{"compound": "Cs2KErF6", "space_group": "#87", "method": "r2SCAN", "ab-plane effective electron mass [m_0]": 0.47, "me*[001] [m_0]": 0.50}
{"compound": "C5H4CdN2O5", "space_group": "#14", "method": "r2SCAN+rVV10", "electron effective mass at 9° from the c axis [m_0]": 1.9, "me* along b [m_0]": 4.8, "electron mass in a direction 9° away from the perpendicular to the b–c plane [m_0]": 20}
{"compound": "adamite (Zn2(AsO4)(OH))", "method": "r2SCAN", "me*[001] [m_0]": 0.35, "me* along b [m_0]": 0.37, "me*[100] [m_0]": 0.40}
{"compound": "Nb2Pd3Se8", "space_group": "Pbam", "method": "r2SCAN", "me*[100] [m_0]": 0.46, "me*[001] [m_0]": 0.64, "me* along b [m_0]": 1.1}
{"compound": "PZO", "space_group": "#38", "method": "r2SCAN", "me* along b [m_0]": 0.34, "me*[001] [m_0]": 0.35, "me*[100] [m_0]": 0.43}
{"compound": "Cu2ZnTeO6", "space_group": "#15", "method": "r2SCAN", "effective mass mn* for electrons 7° away from the a axis [m_0]": 3.9, "electron effective mass at 7° from the normal to the ab plane [m_0]": 6.1, "me* along b [m_0]": 14}
{"compound": "C8H13Cl2N5O4Zn", "space_group": "P-1", "method": "r2SCAN+rVV10", "effective mass mn* for electrons 10° away from the a axis [m_0]": 11, "me* at 7° from b [m_0]": 32}
{"compound": "CsRbSe", "space_group": "Pnma", "method": "r2SCAN+rVV10", "me*[100] [m_0]": 0.28, "me*[001] [m_0]": 0.28, "me* along b [m_0]": 0.30}